We ran LAK on r²SCAN geometries on an O atom (bonded to 1 Ga and 3 Zn; 2.88 Å from the defect) at an O vacancy holding two H (charge 0; as two H on metals; the missing O was bonded to 2 In and 2 Zn; nearest metals Zn at 2.1 Å, In at 2.2 Å, Zn at 2.6 Å, In at 3.2 Å and Ga at 3.4 Å) in low-density amorphous InGaZnO4 (5.24 g/cm³) (remark: such values missed their lab check; a learned potential made the glass; includes a lasting rearrangement of the glass) and found that its ¹⁷O quadrupolar coupling constant C_Q is -2.86 MHz.
We ran r²SCAN on an O atom (bonded to 2 In and 2 Zn; 2.77 Å from the defect) at interstitial H (charge +1; as a hydroxyl; nearest metals Zn at 2.5 Å, Zn at 2.6 Å, Zn at 2.6 Å, Zn at 2.9 Å and Zn at 3.0 Å) in amorphous In-Ga-Zn oxide (In:Ga:Zn = 1:1:2) (remark: such values missed their lab check; a learned potential made the glass; includes a lasting rearrangement of the glass) and found that its ¹⁷O quadrupolar coupling constant C_Q is -3.25 MHz and its EFG tensor asymmetry is 0.77.
We ran r²SCAN with semicore states on an O atom (bonded to 2 Ga and 1 Zn at 1.80 to 1.96 Å) in amorphous phase of In-Ga-Zn-O with 2:2:1 cation stoichiometry (defect-free, quenched sample 8) (remark: such values missed their lab check; a learned potential made the glass) and found that its ¹⁷O quadrupolar coupling constant C_Q is 5.59 MHz.